compound	functional	calculated gap between filled and empty levels [eV]
hexagonal-diamond Ge	MS2	0.124